CsSnIClBr (space group Pmmm), 1 + 1 superlattice | DFT-r2SCAN | average bond length from Cl to its 2 closest atoms: 2.778 Å
Be2Br3Cl (space group Cm) | r2SCAN+D3(BJ) | average bond length from Cl to its 2 closest atoms: 2.025 Å